DFT results

At the r²SCAN level, tantalum replacing niobium (site 1 of 6) in trigonal Nb2CN (P3m1) (16.7% Ta doping) shows a DOS within ~0.4 eV of E_F of 0.378 states/eV per atom.
At the r²SCAN level, tungsten replacing molybdenum (site 1 of 3) in hexagonal TiMoN2 (P-6) (site fraction 1/9) shows a DOS within ~0.4 eV of E_F of 0.284 states/eV per atom.
According to PBE, orthorhombic LiB2C4 (Amm2) has a DOS within ~0.4 eV of E_F of 0.210 states/eV per atom.
At the LAK level, a neutral Y-on-Pb antisite in YAuPb (F-43m) (24-atom cell) (remark: doubtful) shows a DOS within ~0.4 eV of E_F of 0.239 states/eV per atom.